Computed values

CaCl<sub>6</sub>MgSr (P-31c) by r2SCAN+rVV10 shifted to the HSE06 gap -> long-wavelength refractive index 1.67, high-frequency dielectric constant 2.80, refractive index at a wavelength of 589 nm 1.69, Δn (long-wavelength limit) 0.015, birefringence Δn at 589 nm 0.016, Abbe number 48
Cs2Li14Pb3O14 (Immm) by r2SCAN shifted to the HSE06 gap -> long-wavelength refractive index 1.89, high-frequency dielectric constant 3.57, refractive index at a wavelength of 589 nm 1.94, Δn (long-wavelength limit) 0.035, birefringence Δn at 589 nm 0.040, Abbe number 21
Co<sub>2</sub>O<sub>6</sub>RaSr (Amm2) by r2SCAN+U shifted to the HSE06 gap -> long-wavelength refractive index 2.33, high-frequency dielectric constant 5.45, refractive index at a wavelength of 589 nm 2.50, Δn (long-wavelength limit) 0.299, birefringence Δn at 589 nm 0.389, absorption threshold for vertical transitions at α = 1 μm⁻¹ 2.82 eV
SmMnO<sub>3</sub> (samarium manganite) (Pnma) by r2SCAN+U shifted to the HSE06 gap -> long-wavelength refractive index 2.27, high-frequency dielectric constant 5.16, refractive index at a wavelength of 589 nm 2.45, Δn (long-wavelength limit) 0.120, birefringence Δn at 589 nm 0.213, absorption threshold for vertical transitions at α = 1 μm⁻¹ 2.59 eV
Cs<sub>2</sub>PaRbSe<sub>4</sub> (P2/m) by r2SCAN+rVV10 shifted to the HSE06 gap -> long-wavelength refractive index 2.17, high-frequency dielectric constant 4.72, refractive index at a wavelength of 589 nm 2.36, Δn (long-wavelength limit) 0.203, birefringence Δn at 589 nm 0.282, absorption threshold for vertical transitions at α = 1 μm⁻¹ 2.50 eV
H<sub>2</sub>KPS<sub>4</sub> (I222) by r2SCAN shifted to the HSE06 gap -> long-wavelength refractive index 2.13, high-frequency dielectric constant 4.53, refractive index at a wavelength of 589 nm 2.21, Δn (long-wavelength limit) 0.336, birefringence Δn at 589 nm 0.388, Abbe number 19
C<sub>14</sub>H<sub>26</sub>CoO<sub>6</sub> (P-1) by r2SCAN+rVV10 shifted to the HSE06 gap -> long-wavelength refractive index 1.62, high-frequency dielectric constant 2.61, refractive index at a wavelength of 589 nm 1.64, Δn (long-wavelength limit) 0.184, birefringence Δn at 589 nm 0.205, Abbe number 39
cavoite (CaO<sub>7</sub>V<sub>3</sub>) by r2SCAN+U shifted to the HSE06 gap -> long-wavelength refractive index 1.94, high-frequency dielectric constant 3.76, refractive index at a wavelength of 589 nm 1.98, Δn (long-wavelength limit) 0.229, birefringence Δn at 589 nm 0.240, Abbe number 32
FHoSe (Pnma) by r2SCAN shifted to the HSE06 gap -> long-wavelength refractive index 2.24, high-frequency dielectric constant 5.00, refractive index at a wavelength of 589 nm 2.36, Δn (long-wavelength limit) 0.147, birefringence Δn at 589 nm 0.163, Abbe number 14
BeH<sub>5</sub>K<sub>3</sub> (I4/mcm) by r2SCAN shifted to the HSE06 gap -> long-wavelength refractive index 1.61, high-frequency dielectric constant 2.60, refractive index at a wavelength of 589 nm 1.64, Δn (long-wavelength limit) 0.010, birefringence Δn at 589 nm 0.011, Abbe number 29
F<sub>5</sub>K<sub>4</sub>Na (R-3m) by r2SCAN shifted to the HSE06 gap -> long-wavelength refractive index 1.39, high-frequency dielectric constant 1.93, refractive index at a wavelength of 589 nm 1.39, Δn (long-wavelength limit) 0.001, birefringence Δn at 589 nm 0.001, Abbe number 100
Na2Al2O(BO3)2 (Cc) by r2SCAN shifted to the HSE06 gap -> long-wavelength refractive index 1.54, high-frequency dielectric constant 2.36, refractive index at a wavelength of 589 nm 1.55, Δn (long-wavelength limit) 0.053, birefringence Δn at 589 nm 0.055, Abbe number 71
Bi<sub>2</sub>Ti<sub>2</sub>O<sub>7</sub> (bismuth pyrotitanate) (Ima2) by r2SCAN shifted to the HSE06 gap+SOC -> long-wavelength refractive index 2.45, high-frequency dielectric constant 5.98, refractive index at a wavelength of 589 nm 2.57, Δn (long-wavelength limit) 0.020, birefringence Δn at 589 nm 0.027, Abbe number 15
Tl2RuF6 (C2/m) by r2SCAN shifted to the HSE06 gap -> long-wavelength refractive index 1.82, high-frequency dielectric constant 3.31, refractive index at a wavelength of 589 nm 1.86, Δn (long-wavelength limit) 0.034, birefringence Δn at 589 nm 0.026, absorption threshold for vertical transitions at α = 1 μm⁻¹ 2.52 eV
Br<sub>3</sub>KNaRb (P2<sub>1</sub>/m) by r2SCAN+rVV10 shifted to the HSE06 gap -> long-wavelength refractive index 1.62, high-frequency dielectric constant 2.64, refractive index at a wavelength of 589 nm 1.65, Δn (long-wavelength limit) 0.006, birefringence Δn at 589 nm 0.006, Abbe number 37
Rb2TiVS4 (Fddd) by r2SCAN+rVV10 shifted to the HSE06 gap -> long-wavelength refractive index 2.15, high-frequency dielectric constant 4.63, refractive index at a wavelength of 589 nm 2.31, Δn (long-wavelength limit) 0.460, birefringence Δn at 589 nm 0.833, absorption threshold for vertical transitions at α = 1 μm⁻¹ 1.86 eV
BiBr<sub>6</sub>Cs<sub>2</sub>In (P2<sub>1</sub>/c) by r2SCAN shifted to the HSE06 gap+SOC -> long-wavelength refractive index 2.65, high-frequency dielectric constant 7.04, refractive index at a wavelength of 589 nm 2.21, Δn (long-wavelength limit) 0.234, birefringence Δn at 589 nm 0.432, absorption threshold for vertical transitions at α = 1 μm⁻¹ 0.54 eV
CsMgPmTe<sub>3</sub> (P2<sub>1</sub>/m) by r2SCAN+rVV10 shifted to the HSE06 gap -> long-wavelength refractive index 2.37, high-frequency dielectric constant 5.62, refractive index at a wavelength of 589 nm 2.62, Δn (long-wavelength limit) 0.136, birefringence Δn at 589 nm 0.251, absorption threshold for vertical transitions at α = 1 μm⁻¹ 2.64 eV
MnPF (P-1) by r2SCAN shifted to the HSE06 gap -> long-wavelength refractive index 3.09, high-frequency dielectric constant 9.54, refractive index at a wavelength of 589 nm 3.19, Δn (long-wavelength limit) 1.439, birefringence Δn at 589 nm 1.340, absorption threshold for vertical transitions at α = 1 μm⁻¹ 1.15 eV
FrLuPo<sub>2</sub> (R-3m) by r2SCAN+rVV10 shifted to the HSE06 gap -> long-wavelength refractive index 2.71, high-frequency dielectric constant 7.36, refractive index at a wavelength of 589 nm 3.21, Δn (long-wavelength limit) 0.082, birefringence Δn at 589 nm 0.042, absorption threshold for vertical transitions at α = 1 μm⁻¹ 1.95 eV
BaLiO<sub>5</sub>Pu (C2/c) by r2SCAN shifted to the HSE06 gap -> long-wavelength refractive index 2.07, high-frequency dielectric constant 4.28, refractive index at a wavelength of 589 nm 2.17, Δn (long-wavelength limit) 0.070, birefringence Δn at 589 nm 0.051, Abbe number 13
Rb2FeCrF6 (I4/mmm) by r2SCAN+U shifted to the HSE06 gap -> long-wavelength refractive index 1.51, high-frequency dielectric constant 2.28, refractive index at a wavelength of 589 nm 1.52, Δn (long-wavelength limit) 0.018, birefringence Δn at 589 nm 0.022, Abbe number 72
MnSnSbO6 (C2/c) by r2SCAN+U shifted to the HSE06 gap -> long-wavelength refractive index 2.14, high-frequency dielectric constant 4.57, refractive index at a wavelength of 589 nm 2.29, Δn (long-wavelength limit) 0.048, birefringence Δn at 589 nm 0.052, absorption threshold for vertical transitions at α = 1 μm⁻¹ 2.47 eV
Br<sub>4</sub>Cs<sub>5</sub>I (Immm) by r2SCAN+rVV10 shifted to the HSE06 gap -> long-wavelength refractive index 1.64, high-frequency dielectric constant 2.69, refractive index at a wavelength of 589 nm 1.67, Δn (long-wavelength limit) 0.001, birefringence Δn at 589 nm 0.001, Abbe number 34
MgS (P63mc) by r2SCAN shifted to the HSE06 gap -> long-wavelength refractive index 1.97, high-frequency dielectric constant 3.87, refractive index at a wavelength of 589 nm 2.02, Δn (long-wavelength limit) 0.005, birefringence Δn at 589 nm 0.006, Abbe number 25 [experiment: MgS (Fm-3m): refractive index = 2.268 (at 589 nm, 298 K); MgS (rock salt, Fm-3m): electronic permittivity = 5.1]
Li<sub>3</sub>PmTe<sub>6</sub>Tm<sub>2</sub> (C2/m) by r2SCAN+rVV10 shifted to the HSE06 gap -> long-wavelength refractive index 2.77, high-frequency dielectric constant 7.68, refractive index at a wavelength of 589 nm 3.16, Δn (long-wavelength limit) 0.138, birefringence Δn at 589 nm 0.271, absorption threshold for vertical transitions at α = 1 μm⁻¹ 2.76 eV
CsF<sub>6</sub>TeTl (P3) by r2SCAN shifted to the HSE06 gap -> long-wavelength refractive index 1.70, high-frequency dielectric constant 2.88, refractive index at a wavelength of 589 nm 1.73, Δn (long-wavelength limit) 0.066, birefringence Δn at 589 nm 0.073, Abbe number 36
HgSe<sub>2</sub>Zn (Pmn2<sub>1</sub>) by r2SCAN+rVV10 shifted to the HSE06 gap -> long-wavelength refractive index 2.86, high-frequency dielectric constant 8.16, refractive index at a wavelength of 589 nm 3.00, Δn (long-wavelength limit) 0.059, birefringence Δn at 589 nm 0.088, absorption threshold for vertical transitions at α = 1 μm⁻¹ 0.98 eV
Al2O3 (Pm) by r2SCAN shifted to the HSE06 gap -> long-wavelength refractive index 1.60, high-frequency dielectric constant 2.57, refractive index at a wavelength of 589 nm 1.61, Δn (long-wavelength limit) 0.018, birefringence Δn at 589 nm 0.018, Abbe number 75 [experiment: Al2O3 (R-3c): electronic permittivity = 3.1 (single crystal, 300 K); Al2O3 (corundum, R-3c): size of the birefringence = 0.008 (single crystal, visible); Al2O3 (sapphire, R-3c): refractive index = 1.768 (single crystal, at 587.6 nm)]
Al<sub>3</sub>Cl<sub>12</sub>NaNi (P2<sub>1</sub>/c) by r2SCAN+U+rVV10 shifted to the HSE06 gap -> long-wavelength refractive index 1.64, high-frequency dielectric constant 2.68, refractive index at a wavelength of 589 nm 1.66, Δn (long-wavelength limit) 0.021, birefringence Δn at 589 nm 0.022, Abbe number 46
C<sub>13</sub>H<sub>8</sub>CuN<sub>7</sub>S (P2<sub>1</sub>/m) by r2SCAN+rVV10 shifted to the HSE06 gap -> long-wavelength refractive index 2.21, high-frequency dielectric constant 4.90, refractive index at a wavelength of 589 nm 1.99, Δn (long-wavelength limit) 0.309, birefringence Δn at 589 nm 0.956, absorption threshold for vertical transitions at α = 1 μm⁻¹ 1.42 eV
BaCr<sub>10</sub>O<sub>15</sub> (Cmce) by r2SCAN+U shifted to the HSE06 gap -> long-wavelength refractive index 3.18, high-frequency dielectric constant 10.1, refractive index at a wavelength of 589 nm 1.60, Δn (long-wavelength limit) 0.929, birefringence Δn at 589 nm 0.916, absorption threshold for vertical transitions at α = 1 μm⁻¹ 0.94 eV